Computed values

At the WC level, tetragonal Co₄Ni₄AsP₃ in I4mm, tetragonal (under 10 GPa pressure) shows a volume of 10.8 Å³ per atom.
At the Stillinger-Weber (force field) level, orthorhombic CdHg₂ZnTeS₃ in Amm2, orthorhombic (applied [010]–[001] shear of +2.25%) shows a lowest optical phonon at the zone centre (negative if imaginary) of 60.16 cm⁻¹.